Calculated properties

r²SCAN+U gives a neutral Mn vacancy in alpha-NaMnO2 (C2/m) a net magnetic moment of the vacancy supercell relative to the pristine supercell of 3 μB.